When the gas-phase dissociative ionization e⁻ + MoCl5(SMe2) → MoCl5 + Me2S⁺ + 2 e⁻ is calculated with ωB97M-V//ωB97X-D3(BJ) (remark: not checked against measurements), the thermochemical reaction threshold ΔE(0 K) is 9.40 eV. When the electron-induced dipolar dissociation of gaseous AuCl(C2H4) into Cl⁻ and Au(C2H4)⁺ is calculated with ωB97M-V//ωB97X-D3(BJ) (remark: not checked against measurements), the thermochemical reaction threshold ΔE(0 K) is 7.58 eV. When the dissociation of an isolated GeClI3 molecule into GeClI2 and I⁻ upon capture of a free electron is calculated with r²SCAN-D4//ωB97X-D3(BJ) (remark: not checked against measurements), the thermochemical reaction threshold ΔE(0 K) is -0.76 eV. When the dissociation of an isolated RhHCl molecule into RhCl and H⁻ upon capture of a free electron is calculated with PBE0-D3(BJ)//ωB97X-D3(BJ) (remark: not checked against measurements), the thermochemical reaction threshold ΔE(0 K) is 1.87 eV.